DFT results

Si–O scission in Si(OH)₂F-OH by H₃PO₄(aq), associative pathway, 3 additional explicit waters, etchant concentration 1 mol/L | ωB97M-V/SMD//B3LYP-D4 (remark: this method missed its lab check) | ΔG for forming the first intermediate, an adduct, from the separate reactants at 25 °C 24.6 kJ/mol
aqueous-phase scission of the silicon–oxygen bond in Si(OSiH₃)F₂-OSiH₃ (a molecular model for SiO₂) by H₃PO₄, associative pathway, 3 additional explicit waters, etchant concentration 1 mol/L | ωB97M-V/C-PCM//B3LYP-D4 (remark: this method missed its lab check) | ΔG for forming the first intermediate, an adduct, from the separate reactants at 25 °C 29.6 kJ/mol | Gibbs free energy of the second transition state (H transfer) relative to the separated reactants at 25 °C 56.7 kJ/mol | Gibbs free energy of the third intermediate (adduct) relative to the separated reactants at 25 °C 56.9 kJ/mol
Si-N cleavage reaction in the SiN_x wet etch by aqueous H₃PO₄ (model cluster Si(NH₂)F₂-N(SiH₃)₂), associative pathway, 3 additional explicit waters, etchant concentration 1 mol/L | ωB97M-V/SMD//B3LYP-D4 (remark: this method missed its lab check) | ΔG for forming the first intermediate, an adduct, from the separate reactants at 25 °C 23.8 kJ/mol
HF₂⁻-mediated Si–Si scission of SiH₂(OH)-Si(SiH₃)₂GeH₃ (a cluster representing SiGe) in aqueous medium, associative pathway, 3 additional explicit waters, etchant concentration 1 mol/L | ωB97M-V/SMD//B3LYP-D4 (remark: this method missed its lab check) | ΔG for forming the first intermediate, an adduct, from the separate reactants at 25 °C 28.1 kJ/mol | free energy of intermediate 2, with the bond cleaved and a new group on the centre, relative to the isolated reactants at 25 °C 17.2 kJ/mol | relative Gibbs energy of the third transition state (hydrogen transfer, 25 °C, separated reactants = 0) 34.2 kJ/mol